AlNbO4 (P-4m2) by DFT-LDA (remark: without LO-TO splitting) -> highest zone-center phonon frequency 756 cm-1
Al2BiPO8 (P222) by SevenNet-l3i5+D3(BJ) (machine-learned potential) (remark: without LO-TO splitting) -> highest zone-center phonon frequency 1037 cm-1